DFT results

DFT-r2SCAN gives antiperovskite Lu3AlC (Pm-3m, cubic) an average DOS within approximately ±0.2 eV of the Fermi level of 0.116 states/eV per atom.